Relaxed structures from a DFT study of Cd on Ga's site at the threading screw (c-type) dislocation in GaN (P63mc)

They can include metastable forms and reference structures, such as a clean host or a free molecule. Learned potentials proposed many of the starting structures, and made any amorphous part.

The defect in the dipole's cell (CdGa335N336, charge +1), relaxed in r2SCAN:
672
Lattice="17.5781 -19.2567 2.5678 20.6375 19.2567 -2.5087 0 0 10.3674" pbc="T T T"
N 15.384 13.288 -1.398
N 16.97 10.527 -1.346
N 23.316 10.562 -1.303
N 24.895 13.334 -1.292
N 20.145 10.543 -1.248
N 18.557 13.298 -1.198
N 21.725 13.321 -1.164
N 20.121 16.081 -0.954
N 23.293 16.096 -0.993
Ga 13.751 8.69 -0.924
Ga 26.515 8.747 -0.876
Ga 15.35 11.44 -0.806
Ga 15.345 5.944 -0.665
Ga 24.919 5.993 -0.671
Ga 16.943 8.695 -0.69
Ga 23.328 8.729 -0.666
Ga 24.922 11.485 -0.729
Ga 20.138 8.711 -0.602
Ga 18.542 11.447 -0.625
Ga 21.732 11.469 -0.6
Ga 16.948 14.188 -0.585
Ga 18.542 5.959 -0.515
Ga 21.733 5.975 -0.515
Ga 20.131 14.209 -0.466
Ga 23.321 14.226 -0.511
Ga 23.328 3.242 -0.351
N 4.246 3.24 -0.251
Ga 16.954 3.21 -0.334
Ga 20.146 3.222 -0.286
Ga 18.526 16.952 -0.249
Ga 21.707 16.966 -0.229
Ga 12.197 0.463 0.015
Ga 15.385 0.468 -0.014
Ga 18.57 0.47 -0.003
Ga 21.748 0.481 0.001
N 7.494 3.228 0.056
N 32.814 3.225 0.105
N 9.262 0.39 0.231
Ga 2.631 2.288 0.233
Ga 23.384 -2.27 0.371
Ga 5.826 2.286 0.352
Ga 34.466 2.265 0.421
N 28.275 -3.172 0.48
Ga 13.825 -2.279 0.479
N 9.052 5.944 0.497
N 31.239 5.978 0.515
Ga 26.583 -2.27 0.615
Ga 31.248 2.255 0.746
N 29.598 3.242 0.703
N 10.619 8.694 0.689
Ga 24.98 -5.027 0.774
N 8.946 -3.139 0.776
N 10.74 3.21 0.802
N 29.66 8.737 0.755
N 7.429 -5.917 0.922
Ga 12.244 -5.014 0.911
Ga 10.633 -2.238 0.937
Ga 9.05 2.384 0.868
Ga 7.393 5.028 0.87
Ga 32.883 5.038 0.9
N 12.223 5.938 0.965
N 28.069 5.974 0.961
N 13.793 8.686 1.032
Ga 26.568 -7.793 1.073
N 31.398 -3.187 1.142
Ga 8.985 7.77 1.145
N 26.486 8.737 1.078
N 15.393 11.423 1.146
Ga 10.652 -7.757 1.152
Ga 28.156 -5.024 1.179
N 24.9 11.499 1.225
N 5.812 -3.159 1.315
N 26.525 3.151 1.345
N 15.374 5.914 1.291
N 24.913 5.947 1.283
N 16.967 8.676 1.264
N 23.319 8.716 1.288
N 18.563 11.441 1.327
Ga 29.742 -7.803 1.44
Ga 9.062 -4.975 1.366
N 13.801 3.133 1.431
Ga 10.583 5.019 1.385
Ga 29.72 5.049 1.362
N 18.556 5.926 1.439
N 21.737 5.939 1.439
N 20.145 8.694 1.351
N 21.729 11.475 1.354
N 16.996 14.175 1.367
N 23.31 14.254 1.443
Ga 7.476 -7.758 1.505
N 34.546 -3.196 1.496
Ga 29.757 -2.262 1.547
Ga 12.164 7.777 1.53
N 20.143 14.23 1.488
N 28.367 0.322 1.614
N 16.975 3.162 1.623
N 23.345 3.175 1.605
Ga 28.115 7.82 1.563
Ga 13.758 10.521 1.639
Ga 31.336 -5.056 1.684
N 7.162 -0.367 1.661
N 20.159 3.174 1.67
Ga 26.523 10.575 1.722
N 18.552 16.988 1.707
N 21.717 17.003 1.725
Ga 5.875 -5.024 1.785
N 4.164 -0.387 1.804
Ga 26.538 5.053 1.824
Ga 15.348 7.774 1.832
Ga 15.375 13.236 1.832
Ga 7.396 -2.248 1.888
N 1.026 -0.407 1.851
N 32.921 -0.408 1.879
N 36.081 -0.414 1.906
N 15.414 0.394 1.942
N 24.981 0.4 1.918
Ga 28.176 2.301 1.859
Ga 13.752 5.022 1.861
Ga 24.934 7.81 1.852
Ga 16.955 10.514 1.885
Ga 23.337 10.559 1.926
Ga 24.93 13.323 1.937
N 12.251 0.289 1.97
N 18.59 0.417 1.952
N 21.777 0.422 1.956
Ga 12.228 2.218 2.048
Ga 18.547 7.783 1.991
Ga 21.743 7.798 1.998
Ga 20.149 10.533 1.983
Ga 18.561 13.257 2.034
Ga 32.94 -2.332 2.127
N 29.559 -0.332 2.056
Ga 16.95 5.037 2.09
Ga 23.341 5.055 2.081
Ga 21.739 13.299 2.065
Ga 4.249 -2.276 2.186
N 2.617 2.354 2.189
Ga 20.147 5.047 2.155
Ga 23.325 16.059 2.234
N 15.391 -16.028 2.322
N 18.606 -16.022 2.256
N 17.017 -2.336 2.273
N 20.208 -2.328 2.252
N 23.408 -2.332 2.328
Ga 8.805 0.346 2.307
Ga 15.38 2.286 2.31
Ga 24.947 2.306 2.269
N 5.804 2.382 2.301
Ga 20.137 16.037 2.275
N 13.837 -2.36 2.43
Ga 18.563 2.298 2.388
Ga 21.752 2.306 2.385
N 34.441 2.354 2.378
N 17.001 -13.288 2.515
N 20.211 -13.285 2.513
N 18.614 -5.07 2.481
N 21.809 -5.068 2.526
N 18.609 -10.548 2.61
N 17.013 -7.809 2.633
N 20.213 -7.808 2.614
N 15.42 -5.077 2.584
N 26.635 -2.376 2.581
Ga 2.603 0.464 2.588
Ga 5.717 0.476 2.583
N 13.798 -13.28 2.691
N 23.424 -13.293 2.689
N 15.408 -10.545 2.698
N 21.815 -10.549 2.682
N 23.411 -7.809 2.749
N 25.003 -5.067 2.729
Ga 13.844 -0.458 2.748
Ga 17.003 -0.453 2.693
Ga 26.508 -0.484 2.741
Ga 20.176 -0.448 2.691
Ga 23.352 -0.445 2.712
Ga 34.514 0.446 2.671
Ga 31.399 0.452 2.726
Ga 37.664 0.453 2.665
Ga 17.015 -16.974 2.809
N 13.815 -7.81 2.803
N 8.965 2.272 2.825
N 31.233 2.348 2.754
N 7.422 5.059 2.823
N 25.014 -10.56 2.911
N 12.204 -10.529 2.931
N 12.233 -5.087 2.863
N 10.679 -2.419 2.896
N 32.848 5.077 2.855
N 26.596 -7.818 3.028
Ga 18.611 -3.202 2.972
Ga 21.791 -3.198 3.005
Ga 4.202 3.213 2.976
Ga 15.425 -14.227 3.149
Ga 18.609 -14.222 3.067
Ga 21.793 -14.222 3.147
N 10.611 -7.765 3.108
N 28.185 -5.107 3.132
Ga 15.442 -3.207 3.064
Ga 10.716 -0.533 3.104
N 9.031 7.763 3.103
Ga 17.019 -11.469 3.247
Ga 20.202 -11.468 3.242
Ga 17.027 -5.958 3.204
Ga 20.204 -5.955 3.178
Ga 24.976 -3.194 3.178
Ga 18.614 -8.713 3.259
Ga 21.794 -8.713 3.32
Ga 23.38 -5.956 3.303
N 9.01 -4.987 3.326
Ga 7.377 3.179 3.269
Ga 32.868 3.196 3.269
N 10.627 4.968 3.347
N 29.648 5.006 3.326
Ga 13.835 -11.455 3.409
Ga 23.383 -11.474 3.4
Ga 15.433 -8.712 3.35
N 29.784 -7.817 3.395
Ga 13.854 -5.967 3.388
Ga 12.301 -3.236 3.364
Ga 24.969 -8.726 3.533
N 7.434 -7.75 3.462
N 29.886 -2.572 3.462
N 12.204 7.747 3.488
N 28.072 7.796 3.518
Ga 12.242 -8.693 3.583
Ga 26.542 -5.982 3.599
N 31.413 -5.115 3.632
N 13.788 10.521 3.596
Ga 10.657 -11.451 3.708
Ga 10.655 -5.925 3.731
N 5.845 -4.977 3.743
Ga 28.161 -3.296 3.699
Ga 8.979 5.921 3.722
Ga 31.294 5.952 3.742
N 26.489 10.568 3.677
N 7.429 -2.168 3.846
N 27.994 2.216 3.808
N 13.797 4.983 3.818
N 26.472 5.026 3.778
N 15.378 7.759 3.788
N 24.902 7.797 3.806
N 16.965 10.529 3.839
N 15.371 13.295 3.786
Ga 9.065 -8.683 3.913
Ga 28.148 -8.729 3.863
Ga 29.694 3.158 3.924
N 18.555 7.775 3.944
Ga 10.572 8.69 3.917
N 20.146 10.541 3.936
N 23.317 10.559 3.88
N 24.896 13.331 3.892
Ga 29.747 -5.994 4.027
Ga 9.079 -3.159 3.981
N 12.241 2.176 3.992
Ga 10.563 3.135 3.994
N 16.969 5.009 4.044
N 23.312 5.034 4.033
N 21.731 7.788 3.951
Ga 29.703 8.73 3.981
N 18.557 13.29 3.988
N 21.725 13.319 4.019
Ga 7.478 -5.922 4.15
N 33.027 -2.393 4.057
N 4.255 -2.23 4.141
Ga 29.701 -0.809 4.124
N 20.143 5.024 4.108
N 24.88 2.273 4.219
Ga 12.153 5.926 4.192
Ga 28.11 5.972 4.167
N 20.121 16.077 4.229
N 23.293 16.094 4.191
N 15.383 2.246 4.264
N 18.56 2.264 4.342
N 21.73 2.273 4.338
Ga 13.749 8.69 4.26
Ga 26.52 8.736 4.304
Ga 31.386 -3.329 4.39
Ga 15.343 11.444 4.376
Ga 5.896 -3.171 4.54
N 2.648 0.505 4.54
N 5.849 0.538 4.515
Ga 15.344 5.945 4.518
Ga 24.923 5.985 4.509
Ga 16.941 8.697 4.494
Ga 23.33 8.727 4.517
Ga 24.924 11.481 4.453
N 16.974 -0.491 4.647
N 20.151 -0.485 4.644
N 31.328 0.063 4.608
N 34.53 0.5 4.607
N 37.684 0.495 4.618
Ga 26.511 3.242 4.561
Ga 20.138 8.71 4.582
Ga 18.542 11.443 4.561
Ga 21.733 11.467 4.584
Ga 16.946 14.173 4.609
Ga 34.564 -3.3 4.737
N 13.775 -0.507 4.704
N 23.3 -0.485 4.661
N 26.37 -0.497 4.677
Ga 13.742 3.197 4.654
Ga 18.54 5.96 4.668
Ga 21.732 5.976 4.667
Ga 20.13 14.207 4.718
Ga 23.321 14.224 4.672
N 17.001 -16.913 4.767
Ga 16.951 3.211 4.849
Ga 23.322 3.243 4.829
N 18.596 -3.227 4.927
Ga 7.506 -0.4 4.9
Ga 27.988 0.481 4.88
N 4.248 3.242 4.934
Ga 20.14 3.224 4.897
Ga 18.519 16.95 4.927
N 18.604 -14.173 5.021
N 15.391 -3.23 5.02
N 21.795 -3.227 4.96
Ga 33.03 -0.65 4.979
Ga 4.26 -0.447 5.038
Ga 21.705 16.965 4.955
N 15.407 -14.179 5.104
N 21.801 -14.166 5.101
N 20.209 -5.966 5.132
N 24.994 -3.231 5.135
Ga 1.065 -0.46 5.082
Ga 36.105 -0.473 5.149
N 10.463 -0.404 5.084
N 17.006 -11.44 5.201
N 20.208 -11.438 5.195
N 18.609 -8.703 5.211
N 17.004 -5.964 5.157
Ga 12.196 0.463 5.199
Ga 15.381 0.468 5.17
Ga 18.56 0.47 5.18
Ga 21.723 0.482 5.184
Ga 24.853 0.513 5.154
N 7.495 3.23 5.24
N 32.838 3.309 5.25
N 15.405 -8.699 5.303
N 21.813 -8.707 5.274
N 13.795 -5.958 5.344
N 23.412 -5.971 5.26
N 12.165 -3.202 5.327
N 23.41 -11.451 5.354
N 13.806 -11.435 5.362
N 9.263 0.391 5.415
Ga 2.633 2.289 5.417
Ga 18.602 -16.049 5.484
N 12.199 -8.696 5.54
N 25.012 -8.725 5.489
Ga 17.003 -2.283 5.502
Ga 20.185 -2.28 5.48
Ga 5.828 2.287 5.536
Ga 15.42 -16.058 5.557
N 26.605 -5.974 5.559
Ga 23.363 -2.271 5.553
Ga 34.455 2.252 5.601
Ga 17.018 -13.299 5.744
Ga 20.196 -13.296 5.742
N 10.608 -11.461 5.668
N 10.59 -5.929 5.691
Ga 18.608 -5.034 5.711
N 28.197 -3.212 5.658
Ga 13.823 -2.28 5.663
N 9.054 5.949 5.681
N 31.234 5.983 5.71
Ga 18.61 -10.543 5.841
N 28.194 -8.735 5.82
Ga 20.203 -7.79 5.845
Ga 15.425 -5.034 5.815
Ga 21.791 -5.035 5.756
Ga 26.529 -2.265 5.785
Ga 13.843 -13.29 5.9
Ga 23.377 -13.305 5.916
Ga 15.43 -10.537 5.925
Ga 21.793 -10.546 5.912
N 9.02 -8.694 5.87
Ga 17.021 -7.786 5.863
N 29.507 3.304 5.884
N 10.621 8.704 5.873
N 29.653 8.745 5.938
Ga 13.834 -7.783 6.033
Ga 23.386 -7.795 5.979
N 29.779 -5.965 5.986
Ga 24.966 -5.035 5.96
N 8.946 -3.141 5.96
N 10.74 3.213 5.986
Ga 24.977 -10.562 6.14
N 7.429 -5.92 6.106
Ga 12.242 -5.016 6.094
Ga 10.632 -2.238 6.121
Ga 9.051 2.385 6.053
Ga 7.395 5.031 6.054
Ga 32.942 5.139 6.1
N 12.222 5.943 6.149
N 28.016 6.02 6.124
Ga 12.242 -10.534 6.157
Ga 31.295 2.903 6.224
N 13.792 8.696 6.215
Ga 10.65 -7.76 6.335
Ga 26.561 -7.8 6.259
N 31.323 -3.157 6.333
Ga 8.987 7.776 6.329
N 26.47 8.755 6.259
N 15.386 11.445 6.33
Ga 28.132 -5.037 6.368
N 16.963 8.686 6.447
N 24.893 11.507 6.408
Ga 9.062 -4.977 6.549
N 5.813 -3.16 6.498
N 26.47 3.2 6.523
N 15.372 5.918 6.475
N 24.89 5.967 6.465
N 20.137 8.705 6.535
N 23.309 8.726 6.471
N 18.552 11.461 6.513
N 21.723 11.482 6.537
Ga 29.736 -7.804 6.623
N 13.8 3.136 6.614
Ga 10.583 5.022 6.569
Ga 29.646 5.152 6.557
N 18.55 5.932 6.622
N 21.725 5.95 6.622
N 16.97 14.224 6.562
N 23.304 14.258 6.627
Ga 7.476 -7.762 6.689
N 34.538 -3.227 6.694
Ga 29.629 -2.272 6.72
Ga 12.164 7.783 6.714
Ga 28.096 7.852 6.749
N 20.134 14.238 6.671
N 7.163 -0.368 6.845
N 16.971 3.165 6.806
N 23.32 3.192 6.786
Ga 13.756 10.532 6.824
Ga 31.317 -5.045 6.856
N 33.091 -0.516 6.915
N 28.02 0.407 6.868
Cd 31.205 0.459 6.934
N 20.149 3.18 6.853
Ga 26.515 10.588 6.906
N 18.541 16.999 6.882
N 21.708 17.005 6.91
Ga 5.875 -5.025 6.969
N 1.034 -0.408 7.036
N 4.167 -0.388 6.988
Ga 28.091 2.345 7.034
Ga 13.751 5.025 7.045
Ga 26.507 5.081 7.009
Ga 15.346 7.779 7.016
Ga 24.922 7.825 7.036
Ga 15.364 13.259 7.018
Ga 7.395 -2.249 7.072
N 36.099 -0.413 7.104
N 15.411 0.395 7.125
N 18.58 0.419 7.136
N 21.75 0.428 7.141
N 24.903 0.432 7.113
Ga 16.949 10.525 7.069
Ga 23.33 10.566 7.11
Ga 24.925 13.328 7.121
N 12.249 0.29 7.154
Ga 12.228 2.22 7.231
Ga 18.542 7.789 7.174
Ga 21.735 7.807 7.182
Ga 20.14 10.545 7.167
Ga 18.543 13.284 7.218
Ga 21.731 13.305 7.249
Ga 32.928 -2.337 7.322
N 29.159 -0.341 7.295
Ga 16.947 5.04 7.273
Ga 20.14 5.052 7.339
Ga 23.326 5.068 7.264
N 18.608 -16.02 7.44
Ga 4.248 -2.276 7.37
N 20.203 -2.326 7.437
N 2.619 2.354 7.373
Ga 23.318 16.062 7.418
N 15.386 -16.026 7.516
N 17.015 -2.335 7.457
N 23.4 -2.323 7.512
Ga 8.805 0.346 7.49
Ga 15.378 2.288 7.494
Ga 24.914 2.329 7.452
N 5.805 2.382 7.485
Ga 20.122 16.044 7.457
N 13.835 -2.359 7.614
Ga 18.558 2.3 7.572
Ga 21.739 2.311 7.567
N 34.429 2.333 7.559
N 17.008 -13.284 7.699
N 20.215 -13.283 7.697
N 18.615 -5.069 7.665
N 21.811 -5.065 7.71
N 18.613 -10.546 7.794
N 17.017 -7.805 7.816
N 20.215 -7.807 7.798
N 15.42 -5.076 7.768
N 26.616 -2.322 7.763
Ga 2.606 0.463 7.773
Ga 5.718 0.476 7.767
N 23.427 -13.288 7.873
N 13.829 -13.242 7.858
N 15.418 -10.532 7.879
N 21.818 -10.546 7.866
N 23.415 -7.802 7.934
N 25.008 -5.051 7.915
Ga 13.842 -0.457 7.932
Ga 16.998 -0.452 7.877
Ga 20.165 -0.447 7.876
Ga 23.325 -0.436 7.894
Ga 26.464 -0.422 7.882
Ga 34.482 0.412 7.861
Ga 37.669 0.451 7.851
Ga 17.017 -16.975 7.993
N 13.816 -7.808 7.987
N 12.232 -5.086 8.046
N 8.966 2.272 8.009
N 31.207 2.529 8.038
N 7.423 5.06 8.007
N 32.871 5.092 8.049
N 12.206 -10.524 8.114
N 25.019 -10.549 8.096
N 10.678 -2.418 8.08
N 26.607 -7.79 8.215
Ga 15.441 -3.206 8.248
Ga 18.61 -3.201 8.156
Ga 21.79 -3.196 8.188
Ga 4.203 3.213 8.16
Ga 15.434 -14.222 8.332
Ga 18.614 -14.22 8.251
Ga 21.796 -14.22 8.331
N 10.61 -7.762 8.292
N 28.209 -5.023 8.329
Ga 10.716 -0.532 8.287
N 9.033 7.765 8.286
Ga 17.024 -11.466 8.431
Ga 20.205 -11.466 8.426
Ga 18.616 -8.71 8.442
Ga 17.028 -5.955 8.387
Ga 20.206 -5.954 8.362
Ga 24.984 -3.174 8.356
Ga 15.438 -8.703 8.534
Ga 21.798 -8.709 8.504
Ga 23.387 -5.948 8.487
N 9.009 -4.985 8.51
Ga 12.3 -3.234 8.548
Ga 7.378 3.179 8.452
Ga 32.913 3.2 8.533
N 10.629 4.969 8.531
N 29.62 5.093 8.502
Ga 23.387 -11.469 8.584
Ga 13.85 -11.427 8.595
N 29.784 -7.793 8.58
N 7.431 -7.745 8.646
Ga 13.854 -5.965 8.571
Ga 24.978 -8.712 8.716
N 29.937 -2.366 8.704
N 12.206 7.748 8.672
N 28.063 7.821 8.704
Ga 12.242 -8.686 8.767
Ga 26.562 -5.944 8.782
N 31.405 -5.064 8.808
N 13.793 10.521 8.779
Ga 10.654 -11.43 8.895
Ga 10.655 -5.922 8.915
N 5.842 -4.974 8.927
Ga 28.196 -3.192 8.897
Ga 8.98 5.922 8.905
Ga 31.304 5.972 8.926
N 26.486 10.577 8.861
Ga 28.152 -8.717 9.047
N 7.426 -2.167 9.03
N 28.018 2.286 8.983
N 13.798 4.983 9.002
N 26.474 5.047 8.966
N 15.379 7.758 8.971
N 24.9 7.804 8.991
Ga 9.063 -8.675 9.098
Ga 29.975 -0.519 9.124
Ga 29.69 3.267 9.118
N 18.557 7.774 9.127
N 21.731 7.789 9.135
Ga 10.573 8.692 9.1
Ga 29.751 -5.967 9.213
Ga 9.078 -3.158 9.165
N 12.243 2.177 9.176
Ga 10.565 3.135 9.178
N 16.97 5.008 9.228
N 23.313 5.035 9.218
Ga 29.704 8.739 9.167
Ga 7.476 -5.918 9.334
N 4.251 -2.229 9.326
N 32.969 -2.237 9.282
N 20.145 5.023 9.292
N 15.386 2.246 9.447
N 24.897 2.283 9.406
Ga 12.155 5.926 9.376
Ga 28.103 6.008 9.376
N 18.565 2.263 9.526
N 21.739 2.272 9.522
Ga 31.394 -3.289 9.579
Ga 5.893 -3.169 9.723
N 2.638 0.503 9.726
N 5.845 0.537 9.699
N 16.981 -0.49 9.832
N 20.169 -0.482 9.831
N 26.506 -0.446 9.85
N 34.451 0.491 9.826
N 37.659 0.495 9.806
Ga 13.744 3.197 9.837
Ga 26.507 3.272 9.758
N 17.005 -16.914 9.95
Ga 34.519 -3.222 9.913
N 13.778 -0.506 9.888
N 23.345 -0.479 9.85
N 18.602 -3.225 10.111
N 21.81 -3.222 10.144
Ga 7.504 -0.4 10.084
N 31.18 0.501 10.092
Ga 28.007 0.648 10.062
N 18.606 -14.173 10.205
N 15.394 -3.228 10.204
Ga 4.254 -0.446 10.222
N 15.406 -14.181 10.286
N 21.803 -14.165 10.284
N 17.007 -5.962 10.341
N 20.214 -5.963 10.316
N 25.031 -3.209 10.32
Ga 1.049 -0.459 10.264
Ga 32.835 -0.465 10.269
Ga 36.066 -0.474 10.318
N 10.463 -0.403 10.268
Ga 24.908 0.513 10.327
N 17.008 -11.44 10.385
N 20.21 -11.437 10.379
N 18.611 -8.701 10.395
N 23.423 -5.962 10.444
N 13.812 -11.428 10.549
N 23.412 -11.449 10.537
N 15.408 -8.696 10.487
N 21.817 -8.703 10.458
N 13.797 -5.956 10.527
N 12.166 -3.201 10.511
Ga 15.416 -16.066 10.728
Ga 18.603 -16.049 10.668
N 12.201 -8.69 10.723
N 25.018 -8.718 10.672
N 26.624 -5.958 10.739
Ga 17.007 -2.282 10.686
Ga 20.195 -2.28 10.664
N 10.613 -11.444 10.849
Ga 17.019 -13.301 10.928
Ga 20.198 -13.295 10.926
N 10.591 -5.926 10.874
Ga 18.612 -5.033 10.895
Ga 21.797 -5.032 10.939
Ga 18.612 -10.542 11.025
N 28.2 -8.731 11.004
Ga 17.023 -7.784 11.048
Ga 20.206 -7.788 11.029
Ga 15.427 -5.032 10.999
Ga 13.857 -13.28 11.106
Ga 23.379 -13.303 11.099
Ga 15.435 -10.533 11.113
Ga 21.795 -10.544 11.096
N 9.021 -8.687 11.053
Ga 13.837 -7.78 11.218
Ga 23.391 -7.79 11.163
N 29.798 -5.962 11.168
Ga 24.98 -10.558 11.323
Ga 12.247 -10.526 11.343
